{"compound": "AgAu2Zn3", "space_group": "Cmmm", "method": "DFT-r2SCAN", "states at the Fermi level per eV per atom of its element (Ag 4d)": 0.029, "states at the Fermi level per eV per atom of its element (Au 5d)": 0.051, "states at the Fermi level per eV per atom of its element (Zn 3d)": 0.004}
{"compound": "La2Rh3ZnSb4", "space_group": "P-4m2", "method": "DFT-r2SCAN", "states at the Fermi level per eV per atom of its element (La 5d)": 0.49, "states at the Fermi level per eV per atom of its element (La 4f)": 0.11, "states at the Fermi level per eV per atom of its element (Rh 4d)": 0.49, "states at the Fermi level per eV per atom of its element (Zn 3d)": 0.010, "states at the Fermi level per eV per atom of its element (Sb 5s)": 0.059, "states at the Fermi level per eV per atom of its element (Sb 5p)": 0.27}
{"compound": "Ti2NiIr9", "space_group": "P4/mmm", "method": "DFT-r2SCAN", "states at the Fermi level per eV per atom of its element (Ti 3d)": 0.37, "states at the Fermi level per eV per atom of its element (Ni 3d)": 1.38, "states at the Fermi level per eV per atom of its element (Ir 5d)": 0.84}
{"compound": "Ti4PdPt", "space_group": "P4/mmm", "method": "DFT-r2SCAN", "states at the Fermi level per eV per atom of its element (Ti 3d)": 0.54, "states at the Fermi level per eV per atom of its element (Pd 4d)": 0.20, "states at the Fermi level per eV per atom of its element (Pt 5d)": 0.23}
{"compound": "TiMn3Co4", "space_group": "Im-3m", "method": "DFT-r2SCAN", "states at the Fermi level per eV per atom of its element (Ti 3d)": 0.15, "states at the Fermi level per eV per atom of its element (Mn 3d)": 0.49, "states at the Fermi level per eV per atom of its element (Co 3d)": 0.37}
{"compound": "Y2Rh4Ga3", "space_group": "Cmce", "method": "DFT-r2SCAN", "states at the Fermi level per eV per atom of its element (Y 4d)": 0.32, "states at the Fermi level per eV per atom of its element (Rh 4d)": 0.29, "states at the Fermi level per eV per atom of its element (Ga 4s)": 0.046, "states at the Fermi level per eV per atom of its element (Ga 4p)": 0.24}
{"compound": "Ba4GeSI2", "space_group": "P2/m", "method": "r2SCAN+rVV10", "states at the Fermi level per eV per atom of its element (Ba 5d)": 0.067, "states at the Fermi level per eV per atom of its element (Ge 4s)": 0.00, "states at the Fermi level per eV per atom of its element (Ge 4p)": 0.20, "states at the Fermi level per eV per atom of its element (S 3p)": 0.00, "states at the Fermi level per eV per atom of its element (I 5p)": 0.003}
{"compound": "W2MoAl", "space_group": "Ama2", "method": "DFT-r2SCAN", "states at the Fermi level per eV per atom of its element (W 5d)": 0.45, "states at the Fermi level per eV per atom of its element (Mo 4d)": 0.54, "states at the Fermi level per eV per atom of its element (Al 3p)": 0.16}
{"compound": "Cu2ZnO4", "space_group": "R3m", "method": "DFT-r2SCAN", "states at the Fermi level per eV per atom of its element (Cu 3d)": 0.46, "states at the Fermi level per eV per atom of its element (Zn 3d)": 0.15, "states at the Fermi level per eV per atom of its element (O 2p)": 0.47}
{"compound": "EuNiAs2", "space_group": "Cmcm", "method": "DFT-r2SCAN", "states at the Fermi level per eV per atom of its element (Eu 5d)": 0.20, "states at the Fermi level per eV per atom of its element (Eu 4f)": 0.54, "states at the Fermi level per eV per atom of its element (Ni 3d)": 0.47, "states at the Fermi level per eV per atom of its element (As 4s)": 0.039, "states at the Fermi level per eV per atom of its element (As 4p)": 0.26}
{"compound": "Mg3Pd12Au", "space_group": "P4/mmm", "method": "DFT-r2SCAN", "states at the Fermi level per eV per atom of its element (Pd 4d)": 1.07, "states at the Fermi level per eV per atom of its element (Au 5d)": 0.14}
{"compound": "La7Co2Ag2", "space_group": "Imm2", "method": "DFT-r2SCAN", "states at the Fermi level per eV per atom of its element (La 5d)": 1.06, "states at the Fermi level per eV per atom of its element (La 4f)": 0.11, "states at the Fermi level per eV per atom of its element (Co 3d)": 0.54, "states at the Fermi level per eV per atom of its element (Ag 4d)": 0.040}
{"compound": "Sc8C2N3", "space_group": "C2/m", "method": "DFT-r2SCAN", "states at the Fermi level per eV per atom of its element (Sc 3d)": 0.46, "states at the Fermi level per eV per atom of its element (C 2p)": 0.042, "states at the Fermi level per eV per atom of its element (N 2p)": 0.020}
{"compound": "CaLaIrGe2", "space_group": "C2/m", "method": "DFT-r2SCAN", "states at the Fermi level per eV per atom of its element (Ca 3d)": 0.32, "states at the Fermi level per eV per atom of its element (La 5d)": 0.57, "states at the Fermi level per eV per atom of its element (La 4f)": 0.060, "states at the Fermi level per eV per atom of its element (Ir 5d)": 0.51, "states at the Fermi level per eV per atom of its element (Ge 4s)": 0.024, "states at the Fermi level per eV per atom of its element (Ge 4p)": 0.35}
{"compound": "Y3Pd4Zn7", "space_group": "C2/m", "method": "DFT-r2SCAN", "states at the Fermi level per eV per atom of its element (Y 4d)": 0.88, "states at the Fermi level per eV per atom of its element (Pd 4d)": 0.15, "states at the Fermi level per eV per atom of its element (Zn 3d)": 0.008}
{"compound": "skutterudite-type NiP3", "method": "DFT-r2SCAN", "states at the Fermi level per eV per atom of its element (Ni 3d)": 0.72, "states at the Fermi level per eV per atom of its element (P 3p)": 0.29}